Calculated properties

Compound, Symmetry, Theory, Interband ε_2 at 0.5 eV, Interband ε_2 at 0.75 eV, Interband ε_2 at 1 eV, Interband ε_2 at 1.25 eV, Interband ε_2 at 1.5 eV, Interband ε_2 at 2 eV
cubic MgZn13, Fm-3c, r²SCAN, 55, 48, 56, 74, 98, 53